Ti4Al2ON in P-3m1 was studied in DFT (r2SCAN), where its energy of formation equals -1.44 eV per atom.